First-principles data

Within PET-MAD-S 1.6 (machine-learned potential), Al4In3P4As3 (space group R3m, #160) is found to have a formation energy of -0.51 eV/atom.